Computed values

[r2SCAN+rVV10] bcc Mo (110)/ferroelectric orthorhombic HfO2 (110), lattice match 3: shortest distance across = 2.06 Å, interface dipole = 1.70 eV
[r2SCAN+rVV10] cubic ScAl3 (100)/c-BN (100), lattice match 2: shortest distance across = 1.88 Å, interface dipole = -2.92 eV
[r2SCAN+rVV10] Fm-3m Ag(100) on Fd-3m Ge(111), fit 3: shortest distance across = 2.58 Å, interface dipole = -0.579 eV
[r2SCAN+rVV10] I-4 ZnGa2Te4(100) on F-43m InP(100): shortest distance across = 2.28 Å
[r2SCAN+rVV10] tetragonal HfO2 (001)/pyrochlore Ca2Ta2O7 (100): shortest distance across = 1.99 Å, interface dipole = -1.13 eV
[r2SCAN+rVV10] cubic Ir (111)/cubic CaO (100): shortest distance across = 2.32 Å, interface dipole = 2.93 eV
[r2SCAN+rVV10] hexagonal Hf (0001)/cubic Dy2O3 (110): shortest distance across = 2.03 Å, interface dipole = 3.10 eV
[r2SCAN+rVV10] D022 NbGa3 (001)/monoclinic B4C (010): shortest distance across = 2.02 Å
[r2SCAN+rVV10] tetragonal YSi2 (001)/orthorhombic AlInN2 (100) [wurtzite (11-20)]: shortest distance across = 1.75 Å, interface dipole = 0.943 eV
[r2SCAN+rVV10] Pnma PdSi(011) on Cccm SrGa2Te4(010): shortest distance across = 2.62 Å, interface dipole = 1.56 eV
[r2SCAN+rVV10] P63/mmc Ta2AlC(0001) on I-42d AgAlSe2(103): shortest distance across = 2.59 Å, interface dipole = -0.524 eV
[r2SCAN+rVV10] tetragonal Mo5Ge3 (100)/monoclinic HfZrO4 (001) [ferroelectric hafnia (100)]: shortest distance across = 2.16 Å, interface dipole = -0.114 eV